{"formula": "aniline adsorbed on fluorinated α-Al2O3(0001), with 15.3 bridging F per nm²", "case": "molecularly adsorbed at 0.73 per nm²", "xc": "r2SCAN+rVV10", "shortest nonbonded distance from adsorbate N to surface Al [Å]": 3.39}